Calculated properties

Task: estimate the r2SCAN+rVV10 result for orthorhombic SrGa2Te2Se2 [Cccm, no. 66].
Answer: net magnetic moment 0.00 μB per atom